Simulation summary

AlN (aluminum nitride) (P6_3/mmc), under 1.5 GPa | mBJ | hole mass (harmonic mean over directions) 2.177 m_e
Ge2SnSiO8 (Immm), ε_biax = -0.8% in the (010) plane | DFT (PBEsol) | hole mass (harmonic mean over directions) 1.305 m_e | energy relative to the unstrained cell 2.658 meV/atom | mean in-plane stress, positive in tension -5.054 GPa
SnGe3Si2N8 (Imm2), ε_biax = -2% in the (001) plane | DFT (PBEsol) | hole mass (harmonic mean over directions) 0.924 m_e | energy relative to the unstrained cell 10.34 meV/atom | mean in-plane stress, positive in tension -8.099 GPa
AlBN2 (Pmma), under 4.5 GPa | DFT (LDA) | hole mass (harmonic mean over directions) 1.416 m_e